Computed values

* bixbyite Y2O3, nitrogen–fluorine complex (NO–FO), charge -1, spin 1/2, about C1 symmetry, nucleus: Y with 6 O at 2.28 to 2.34 Å, 3.84 Å from the atom with the most spin: PBEsol on HSE06 geometries (remark: this charge is never the stable one) spin density integrated over the atom's Voronoi cell 0.115 electrons